{"compound": "La4O4(Se2)(SeO3)", "space_group": "P-1", "method": "DFT (r2SCAN)", "bulk modulus [GPa]": 72}
{"compound": "Sr3BN3", "space_group": "P4/mmm", "method": "DFT (r2SCAN)", "bulk modulus [GPa]": 72}